Calculated properties

r²SCAN predicts that MgHfPdPt [F-43m] has a formation energy of -0.92 eV/atom.
r²SCAN gives copper indium gallium oxide (CuInGaO₄) [R3m] a formation energy of -1.55 eV/atom.
r2SCAN+rVV10 gives nickel cobalt niobium selenide (NiCo₂Nb₄Se₁₂) [C2/m] a formation energy of -0.78 eV/atom.
r2SCAN+rVV10 gives Cs2Rb3Br5 [C2/m] a formation energy of -1.96 eV/atom.
r²SCAN gives the Ni-Zn-Ga compound Ni₂Zn₂Ga [C2/m] a formation energy of -0.24 eV/atom.
r²SCAN gives Sc2Ru2In [Immm] a formation energy of -0.44 eV/atom.
r²SCAN gives RaSr₂MgSi₂O₈ [P3̄m1] a formation energy of -3.24 eV/atom.
r²SCAN gives the Co-Ir-Pd compound CoIrPd [Pmmn] a formation energy of 0.07 eV/atom.
r²SCAN gives the Sr-Mg-Cu compound SrMg₃Cu₂ [P6/mmm] a formation energy of -0.03 eV/atom.
r²SCAN gives the Ti-Au-Ga compound Ti₆AuGa [Pm3̄] a formation energy of -0.37 eV/atom.
r²SCAN gives MnAu2 [I4/mmm] a formation energy of -0.30 eV/atom.
r²SCAN predicts that chromium tantalum selenide (CrTa₃Se₆) [P6₃22] has a formation energy of -0.93 eV/atom.
r2SCAN+U+rVV10 predicts that NaAgCrBr6 [P312] has a formation energy of -0.88 eV/atom.
r²SCAN gives sodium protactinium oxide (Na₄PaO₅) [I4/m] a formation energy of -2.39 eV/atom.
r²SCAN gives MgCu4Al3 [P4/mmm] a formation energy of -0.19 eV/atom.
r2SCAN+rVV10 predicts that ordered Ba₀.₅Sr₀.₅AgSb [P3̄m1] has a formation energy of -0.90 eV/atom.
r²SCAN gives Zr3Ru4Ga [R-3m] a formation energy of -0.68 eV/atom.
r²SCAN predicts that chromium manganese carbide (CrMn₂₂C₆) [Fm3̄m] has a formation energy of 0.04 eV/atom.
r2SCAN+U gives calcium iron fluoride (CaFeF₅) [P2₁/c] a formation energy of -3.32 eV/atom.
r2SCAN+rVV10 predicts that C₁₈H₁₀Cd₂N₄O₁₂ [C2/m] has a formation energy of -0.50 eV/atom.
r2SCAN+rVV10 gives CsRbSnSe2S [C2/m] a formation energy of -1.11 eV/atom.
r²SCAN predicts that the Y-Ni-Ga compound YNiGa [P6̄2m] has a formation energy of -0.63 eV/atom.
r2SCAN+U predicts that Mg2CoNpO6 [R3] has a formation energy of -2.61 eV/atom.
r²SCAN predicts that titanium iron silicide (TiFe₄Si₃) [P4/mmm] has a formation energy of -0.41 eV/atom.